Computed values

SevenNet-0 (machine-learned potential) gives Sn₆PbSi₃ (#8) a bulk modulus K of 46 GPa.